A silicon dopant on a hafnium site paired with a tantalum dopant on a hafnium site in HfZrO4 [Pc, No. 7] (chemically ordered alloy, most stable configuration at every charge state) was studied in DD-r2SCAN (remark: not checked against measurements), where its ΔV_rel (q = +1, EF = EV) equals -2.5 Å³, its relaxation volume ΔV_rel of the +1 charge state, Fermi energy at the conduction band edge equals -0.3 Å³, its dE_f/dε_∥ ((001) biaxial strain, tension positive, charge state +1, EF = E_VBM) equals -53 meV/% and its formation energy strain slope, uniaxial tension ∥ [100], q = +1, EF − E_VBM = 0 equals -93 meV/%. Within ωB97M-V//r2SCAN+rVV10, the reaction O-H* + BCl3 → O-BCl2* + HCl (first ligand exchange) on wurtzite ZnO(10-10) with a hydroxylated surface: terminal OH 3.0 nm⁻², bridging OH 3.0 nm⁻², H2O 3.0 nm⁻² (in-plane supercell area 1.34 nm²) (remark: not checked against measurements; other bonds change too) is found to have an adsorption energy before reaction (negative if bound) of -1.96 eV and a reaction energy ΔE, separated reactants → separated products of -0.83 eV. Within DD-r2SCAN, a silver dopant on a silicon site in alpha-quartz SiO2 (net magnetization 2 μB (q = +1), 1 μB (q = 0)) (remark: the same atoms are lower as another defect; such values missed their lab check) is found to have a photoluminescence linewidth at 0 K for recombination of a valence-band hole with the defect in charge state 0 of 0.53 eV. Within rev-vdW-DF2 on r2SCAN+rVV10 geometries, a single Br atom on a pristine freestanding 1H-WSe2 monolayer (TS geometry for crossing the membrane) (remark: bonds of the sheet break open; new bonds form within the sheet) is found to have a total spin moment Ms of 1 μB, a largest opposing on-site moment, absolute value inside the PAW augmentation sphere of 0.10 μB and a largest local magnetic moment (magnitude, within the PAW sphere) of 0.24 μB. Within HSE06 ΔSCF on r2SCAN+rVV10 geometries, a C atom (bonded to 3 H and C) of intact adsorbed acetic acid on α-Al2O3(0001) after hydroxylation, with 5.1 OH/nm² in terminal and 5.1 OH/nm² in bridging positions (coverage 0.73 × 10¹⁴ cm⁻²) (remark: not checked against measurements; a bond of the surface opens) is found to have a C 1s XPS chemical shift referenced to the C atom bonded to C and 3 H in the free AcOH molecule of 0.20 eV. SiH4* + I* → SiH3* + HI* on Si-terminated NbSi2(10-12) with an I precoverage of 5.2 per nm² (slab cell with a surface area of 1.53 nm²) was studied in rev-vdW-DF2 (remark: this method missed its lab check on clean surfaces' barriers; the layer rearranges into a higher form than its reference, and a lower one may exist; the barrier may be too high, as the path starts above the reactants' lowest state), where its activation energy relative to the separately adsorbed reactants equals 2.24 eV. A surface Ir atom (bonded to H and 9 Ir, and to C and B of the adsorbate; 0.1 Å above the adsorbate-free surface's top heavy atom; one of 3 alike) beside intact adsorbed BMe3 on adsorbate-free Ir (111) facet (coverage 0.98 × 10¹⁴ cm⁻²) was studied in r2SCAN on r2SCAN+rVV10 geometries (remark: at best metastable, as a reacted form is lower), where its net Bader charge of the iridium atom in the ground state equals 0.01 e and its Ir Bader charge (core-hole state, incl. hole charge) equals -0.13 e. A manganese dopant on a lanthanum site in A-La2O3 (charge 0, spin 2, about C1 symmetry, nucleus: Mn with 4 O at 1.89 to 1.93 Å, part of the defect and with the most spin) was studied in DD-PBE0 on HSE06 geometries (remark: transition-metal guests' couplings missed their lab check; the orbital term is left out, and may be large), where its isotropic ⁵⁵Mn HFC a_iso equals 3.69 MHz and its ⁵⁵Mn dipolar HFC constant (A∥ − A_iso)/2 equals 24.1 MHz. Within B3LYP-D4/C-PCM, Ge-H cleavage, Ge(GeH3)3-H cluster for Ge, OH⁻ with N(CH3)4⁺, aqueous (reactants plus 3 explicit H2O, preformed etchant complex conc. 1 M, direct non-adduct route) (remark: this method missed its lab check; ωB97M-V's barriers for Ge and SiGe are far above those from measured etch rates) is found to have a Gibbs energy change at 25 °C on going from the structure at the foot of the ωB97M-V barrier to the one at its top of 118.6 kJ mol⁻¹. hydrogen interstitial (H_i) in amorphous Sn-Zn oxide with Sn:Zn = 1:1 (electron chemical potential at the CBM, ½H2 as the reservoir) was studied in r²SCAN (remark: a learned potential made the glass; not checked against measurements), where its formation energy spread (1σ) over sites at charge +1 equals 0.16 eV and its formation energy standard deviation across sites (charge -1, -1 state restricted to the hydride) equals 0.30 eV. Within optB88-vdW//rev-vdW-DF2, SiH3SiH2SiH2/C6H6-covered tetragonal MoSi2(112) (Si-terminated, 1.8 C6H6/nm²) (slab cell with a surface area of 1.65 nm²) (remark: the same calculation in rev-vdW-DF2 missed its lab check on clean surfaces; an adsorbed state may be short-lived) is found to have a formation energy w.r.t. SiH4(g) + H2(g) of -0.92 eV. an antiparallel ZnBr2/SnS2 heterobilayer (CdI2-type ZnBr2 on top) in AbC BaC stacking (anion positions in capital letters, lowest plane first, strained to remove the lattice mismatch) was studied in LDA (remark: not checked against measurements), where its stacking energy with respect to AbC AcB equals 1.90 meV per unit cell, its interlayer spacing d (between the facing atomic planes) equals 3.019 Å, its out-of-plane potential difference (top minus bottom, in vacuum) equals 142.3 mV, its interlayer shear mode frequency in the rigid-layer approximation equals 16.5 cm^-1 and its rigid-layer breathing mode frequency equals 30.8 cm^-1. Within HISS, V_O with added H near the a-ZrO2/a-Al2O3 interface (in the amorphous Al2O3, 0.1 Å away from interface 1) (remark: one site in one model; shallow levels aren't counted; the passivant doesn't stay bonded at the defect; the defect moves or rebonds away from this site; includes a wider rearrangement of the stack) is found to have a lowest-formation-energy charge state with the Fermi level at the valence band edge of amorphous ZrO2 of 3 e and a q(EF = E_CBM), a-ZrO2 of -1 e. An O atom (bonded to 1 In, 1 Ga and 1 Zn; 2.47 Å from the defect) at interstitial H (charge -1; as H on metal; nearest metals Zn at 1.6 Å, In at 2.2 Å, Zn at 2.6 Å, Ga at 2.7 Å and Ga at 3.1 Å) in amorphous In-Ga-Zn-O (In:Ga:Zn = 1:3:6) was studied in r²SCAN (remark: such values missed their lab check; a learned potential made the glass; usually not the lowest form at this charge; includes a lasting rearrangement of the glass), where its ¹⁷O quadrupole coupling C_Q (eQV_zz/h) equals 3.86 MHz and its electric field gradient asymmetry parameter equals 0.28. Within r2SCAN ΔSCF, an O atom (neighbours Ga at 1.83 Å (which has 4 O), Ga at 1.86 Å (4 O), In at 2.14 Å (6 O)) in amorphous In-Ga-Zn-O (In:Ga:Zn = 1:2:1) (pristine, quenched model 6) (remark: not checked against measurements; a learned potential made the glass) is found to have an O 1s chemical shift in binding energy, referenced to the average of all O sites in the defect-free film of -0.09 eV. a short-circuited metal-insulator-metal stack (metal: Pt(111), insulator: wurtzite AlN(0001)) (8 cation planes thick, fcc Pt strained to fit the film, abrupt single-domain model, with 1/3 H added for each outermost cation at its top interface, polarized away from the top interface) was studied in LDA on r2SCAN+rVV10 geometries (remark: the same calculation in HSE06 missed its lab check; an electrode reconstructed), where its electron SBH at the interface on the tail side of the polarization vector equals 2.99 eV, its n-type Schottky barrier with polarisation pointing towards the interface equals 3.05 eV, its Schottky barrier for holes ΦBp (P away from the contact) equals 1.33 eV and its depth of the valence-band maximum below the electrode Fermi level (P toward the interface) equals 1.28 eV. An arsenic dopant on a silicon site paired with an interstitial hydrogen atom in 4H-SiC (Si(h) site, total magnetization 0 μ_B (q = +2) and 1 μ_B (q = +1), metastable structure at q = +1) was studied in r²SCAN (remark: a lower electronic state was found; one charge is never the lowest (negative U); the pair isn't bound at some charges; one vibration describes it poorly; from an extrapolated curve; such values missed their lab check), where its HR factor, q = +1, starting at the q = +2 geometry equals 17. the reactant complex for gas-phase oxidative addition of CH3OH to MoBr4 to give MoH(CH3O)Br4 (triplet state) was studied in ωB97X-D3(BJ), where its entropy change from the isolated reactants at 298 K and 1 bar equals -143.7 J/(mol K), its Hirshfeld charge of the first reactant fragment equals -0.18 e and its integrated spin density on the atoms of reactant 1 equals 1.96. An arsenic dopant on an oxygen site in bixbyite In2O3 (q = +3, As displaced from the lattice site on relaxation, similar to a vacancy–interstitial complex) was studied in r2SCAN + T-matrix (remark: not checked against measurements; the defect's scattering is probably a little low; a charged defect's resonance can depend on the cell's size), where its lowest resonance frequency in phonon scattering from the phase shifts, including broad resonances equals 1.6 THz. The reaction Si-O + NH3 → Si-NH2 + H-O of one molecule with one Si-O bond in Si44O66 model of amorphous SiOₓ with x = 1.5 (transition state for attack on a representative 1.63 Å Si–O bond, attacked Si coordinated by 4 O, leaving O by 2 Si at 156° to that bond) was studied in r2SCAN+rVV10 (remark: the glass is a bond-switching model), where its q_Bader(attacked Si) equals 3.22 e, its partial charge (Bader) on the leaving O equals -1.52 e, its net atomic charge of the molecule's N from Bader analysis equals -1.55 e and its Bader charge on the transferred H atom equals 0.56 e. Within r2SCAN ΔSCF on HSE06 geometries, an added B atom (bonded to 1 O at 1.35 Å and 2 Si at 2.08 Å; 1.0 Å into the Si from the Si/SiO2 interface at the channel's lower face) at a Si dangling bond (backed by two Si and one O) with B in place of the Si (charge 0; 1.0 Å into the Si from the Si/SiO2 interface at the channel's lower face) in a stack of La-incorporated HfO2/SiO2 on Si(001) (remark: atoms' shifts narrowly missed their lab check; one small model of the interface) is found to have a B 1s BE (vs. Si VBM, calibrated to one measured peak) of 189.76 eV. Within r²SCAN, the recoil ejection of Ga from the surface of clean GaN(10-10) (Ga knocked outward at 0° to the surface normal, starting 0.82 Å below the highest atom, 4 Ga-N bonds to the substrate, 0.99 nm² supercell at 0 K) (remark: not checked against measurements) is found to have a vertical dissociation energy for removing a neutral gallium atom at fixed geometry of 10.62 eV. Within harmonic transition-state theory on optB88-vdW//rev-vdW-DF2, the reaction TaCp2(NH)* → TaCp2N* + H* on N-terminated ε-TaN(10-11) (remark: the same calculation in rev-vdW-DF2 missed its lab check on barriers; an adsorbate's ring lies on the surface, and has nearly left its metal) is found to have a 300 °C reverse rate constant per site at unit coverages, log10(k/s⁻¹) of -6.5. Si on B's site next to a vacancy of B in h-BN [P63/mmc] (at the measured lattice, charge -2) was studied in r²SCAN (remark: such values missed their lab check), where its initial-state N 1s core-level binding energy shift relative to the pristine crystal for an atom 0.8 Å from the defect center equals -2.61 eV, its initial-state N 1s core-level binding energy shift relative to the pristine crystal for an atom 2.3 Å from the defect center equals -4.43 eV, its initial-state N 1s core-level binding energy shift relative to the pristine crystal for an atom 2.4 Å from the defect center equals -1.73 eV, its initial-state N 1s core-level binding energy shift relative to the pristine crystal for an atom 2.6 Å from the defect center equals -1.24 eV, its initial-state N 1s core-level binding energy shift relative to the pristine crystal for an atom 2.7 Å from the defect center equals -0.31 eV and its N 1s binding energy shift from the defect-free crystal in the initial-state approximation, for one atom 2.8 Å from the defect centre (lower value of 2 site types at this distance) equals -1.57 eV.